{"formula": "O adatom on free-standing monolayer 2H-MoTe2", "xc": "HSE", "remark": "the same atoms are lower as another defect; such sites, shapes and spins missed their lab check", "net spin moment (charge 0) [μB]": 0.0, "distance from the O atom to its nearest neighbour, Te (charge 0) [Å]": 1.82, "height of the O atom above the sheet's outer atomic plane (charge 0) [Å]": 1.60, "Bader charge of the O atom (charge 0) [e]": -1.07, "distance from the O atom to its nearest neighbour, Te (charge -1) [Å]": 1.82, "height of the O atom above the sheet's outer atomic plane (charge -1) [Å]": 1.55}